Calculated properties

P substituting for Al at the Σ11 (113)[1-10] symmetric tilt grain boundary in L12 Al3Sc, 1.81 solute atoms per nm² by DFT (r2SCAN) => minimum P-Sc distance 2.74 Å, minimum P-Al distance 2.78 Å, net Bader charge of the P solute atom -1.83 e, GB expansion along the plane normal, referenced to the clean GB -0.01 Å